crystal & symmetry & case & lab value & method & result \\
\hline
TlInS$_{2}$(10$\bar{1}$4) slab & R$\bar{3}$m & - & - & r2SCAN & surface energy 0.3 J/m² \\
PaCo$_{3}$B$_{2}$ & P6/mmm & - & - & r2SCAN & bulk modulus 252 GPa \\
CaSnSe$_{2}$ & Imma & - & - & r2SCAN+rVV10 & density 4.96 g/cm³; energy above competing phases 33 meV/atom; cohesive energy 4.15 eV/atom \\
NaTlF$_{4}$ & P4/mmm & - & - & HSE06 & calculated least direct gap 4.18 eV; calculated band gap with spin-orbit coupling 4.00 eV \\
KBiO$_{3}$ & R$\bar{3}$ & - & KBiO3 (phase not stated): band gap = 2.04 eV & HSE06 & calculated band gap 2.7 eV \\
BaLaAlHfO$_{6}$ & F$\bar{4}$3m & - & - & G0W0 with spin-orbit coupling & calculated band gap 5.5 eV \\
LiSc$_{2}$Zr$_{3}$Pt$_{4}$AuPb$_{2}$Sn$_{3}$ & I$\bar{4}$m2 & - & - & r2SCAN+rVV10 & formation energy -1.0 eV per atom \\
La$_{6}$Hf$_{10}$SnSe$_{6}$S$_{20}$ & C2/m & - & - & r2SCAN & volume 24 Å³ per atom \\
ordered Ge$_{0.125}$Si$_{0.875}$ & R$\bar{3}$m & - & - & HSE06 & formation energy 0.0 eV per atom \\
hexagonal CePO$_{4}$ & - & - & density = 4.19 g/cm³ (hexagonal) & r2SCAN+U & density 4.08 g/cm³; energy above competing phases 30 meV/atom \\
ordered Hf$_{1.5}$Zr$_{1.5}$W$_{2}$N$_{3}$S$_{4}$Br$_{2}$F & P3 & - & - & r2SCAN & bulk modulus 35 GPa \\
Cu$_{4}$GeS$_{4}$ & P2$_{1}$/c & - & - & the study of doping limits (r2SCAN, against HSE06's band edges) & n-type doping limit below the conduction-band bottom 0.74 eV; p-type doping limit above the valence-band top -0.22 eV \\
In$_{2}$SiO$_{5}$ & P$\bar{1}$ & - & - & HSE06 & calculated band gap 4.2 eV \\
Ti2RuCu2 & I4/mmm & - & - & r2SCAN & bulk modulus 186 GPa \\
Mn2SnO6 & P42/mnm & (100) surface & - & r2SCAN & surface energy 1.3 J/m² \\
Gd$_{4}$NiHf$_{2}$O$_{12}$ & P$\bar{1}$ & - & - & r2SCAN & bulk modulus 176 GPa \\